Simulation summary

[DFT (PBEsol)] Al₂NiNb (I4̄m2): bulk modulus K = 152 GPa
[DFT (PBE)] YScO3 (P2/m), on the lattice of LaScO3: average nearest-neighbour interatomic distance = 2.222 angstrom, average nearest-neighbor distance at the 7-coordinate Y site = 2.451 angstrom
[DFT (r2SCAN)] Ti2TaMoAl12 (P4/mmm), +3% shear strain between [110] and [001]: average nearest-neighbour interatomic distance = 2.686 angstrom, shortest Ta–neighbor distance in the first coordination shell = 2.692 angstrom, maximum first-shell bond length around tantalum = 2.899 angstrom
[DFT (PBEsol)] VTi₂WSi₄ (Pmm2): mean density of states in a window of roughly ±0.2 eV centred on EF = 0.511 states/eV per atom